Calculated properties

Ta3VW4 (P4/mmm, tetragonal) was studied in optB88-vdW (remark: doubtful: it includes the strain energy of another functional's geometry), where its E_f equals -0.07 eV/atom.

SrPdSb (P-6m2, hexagonal) was studied in r²SCAN, where its ρ_calc equals 6.451 g/cm3, its ⟨dNN⟩ equals 2.912 angstrom, its a equals 4.564 angstrom, its c equals 4.506 angstrom and its avg. NN distance at the Pd site (3 neighbors) equals 2.635 angstrom.

Within PET-OMAD-S (machine-learned potential), MgTaSb (P4/nmm, tetragonal) is found to have a lowest zone-center optical phonon frequency (negative if imaginary) of 85.92 1/cm.

Within HSE, TiRhAl2 (I4/mmm, tetragonal) (at 4.5 GPa) is found to have a volume of 14.1 Å^3/atom.

Mg2SiO4 (P-3m1) (+0.5% biaxial strain in the (0001) plane) was studied in r²SCAN, where its theoretical lowest direct bandgap equals 5.594 eV. When unstrained Mg2SiO4 (forsterite, olivine, Pnma) is measured, the band gap is 8.8 eV (approximate).

SiC (P42/mnm, tetragonal) was studied in GW (G0W0@HSE06), where its theoretical lowest direct bandgap equals 4.141 eV. As measured, SiC (3C, F-43m) has a smallest direct gap of 6.0 eV (298 K).

K6O2S (P-31m, trigonal) was studied in GGA-PBEsol, where its volume equals 30.0 Å^3/atom.

Within OFR2, TaNb2Au6 (R-3m, rhombohedral) (at 8 GPa) is found to have a density of states within about 0.2 eV of the Fermi energy of 0.277 states/eV per atom.

Within HSE12, WFe3Si2 (P4/mmm, tetragonal) is found to have a theoretical band gap of 0.00 eV.

GaAl5P3As3 (Pmm2) was studied in DFT-LDA (remark: doubtful: it includes the strain energy of another functional's geometry), where its E_f equals -0.52 eV/atom.

Sr2MnSeO6 (I4/m) was studied in PBEsol+DMFT (remark: not the ground state), where its largest lasting magnetic moment of any d shell in the paramagnetic regime equals 3.173 μB and its largest instantaneous d-shell moment m_inst equals 3.370 μB.

Sc2ZnSnO6 (R3, rhombohedral) was studied in rigid-ion Morse (force field), where its lowest zone-center optical phonon frequency (negative if imaginary) equals 134.3 1/cm.

Ga2AlIn5N8 (P1, triclinic) was studied in GGA-PBEsol, where its theoretical band gap equals 0.53 eV.

Within HSE, ZnTeO4 (P2/c, monoclinic) (on the lattice of ZnWO4) (remark: without LO-TO splitting) is found to have a highest optical phonon frequency at Γ of 807 1/cm.

ZnS (R3m) (+3% biaxial strain in the (0001) plane) was studied in PET-OMAD-S (machine-learned potential), where its lowest zone-center optical phonon frequency (negative if imaginary) equals 57.39 1/cm.

Hf2MgN (Cmcm) was studied in PET-OMat-S (machine-learned potential), where its volume equals 16.9 Å^3/atom.

Within optPBE-vdW, BaLaS2F (P4/nmm, tetragonal) is found to have an E_f of -2.86 eV/atom.

Within MACE-MPA-0 (machine-learned potential), La4Mg3Ga (R-3m, rhombohedral) (+3% uniaxial strain along [1-100]) (remark: without LO-TO splitting) is found to have a highest optical phonon frequency at Γ of 197 1/cm.

Within PET-MAD-S 1.6 (machine-learned potential), YAgSe2 (P-421m, tetragonal) is found to have a volume of 24.6 Å^3/atom.

Cu2HgGeS2Te2 (Fmm2, orthorhombic) (+0.8% biaxial strain in the (010) plane) was studied in HSE, where its volume equals 24.7 Å^3/atom.

Within DFT-LDA, CoPdSn4 (P4/mmm, tetragonal) is found to have a density of states within about 0.2 eV of the Fermi energy of 0.432 states/eV per atom.

In3Al3PN5 (P3m1, trigonal) was studied in GGA-PBEsol, where its density of states within about 0.4 eV of the Fermi energy equals 0.146 states/eV per atom, its polycrystalline shear modulus in the Voigt-Reuss-Hill approximation equals 50.24 GPa, its modulus of elasticity (Hill average) equals 134.0 GPa, its elastic stiffness coefficient c11 equals 198.3 GPa, its elastic stiffness coefficient c12 equals 79.54 GPa and its elastic stiffness coefficient c13 equals 102.7 GPa.

Ba2LaTaS6 (R-3, rhombohedral) was studied in r²SCAN (remark: without LO-TO splitting), where its highest optical phonon frequency at Γ equals 423 1/cm.

Within r²SCAN, TiPd2Zn (P4/mmm, tetragonal) is found to have a density of states within about 0.2 eV of the Fermi energy of 0.822 states/eV per atom, an average vF of 2.966 10⁵ m/s, a ħω_p (directional average) of 3.970 eV, an in-plane Drude plasma frequency of 4.431 eV, an ωp ∥ c of 2.831 eV and a mean ρ0 × λ over crystal directions of 10.97 10⁻¹⁶ Ω m².